Simulation summary

Calculations on a slab model of the orthorhombic Pca21 ZrO₂ (100) surface (free-standing, 6 cation layers) (polar along c, 1×2 lateral cell, bare faces, Al–F co-doping (1 Al for Zr, 1 F for O) per 51 Å², at the outermost cation layer) with r2SCAN+rVV10 (remark: not checked against measurements; the doped film is only metastable) yield an average ECN of Al of 3.9, an average nearest-neighbor bond length of Al of 1.773 Å, an average atoms-in-molecules (AIM) charge on aluminum of 2.48 e, a ⟨CN⟩(F–cation) of 1, an average nearest-neighbor bond length of F of 1.930 Å and an average atoms-in-molecules (AIM) charge on fluorine of -0.72 e.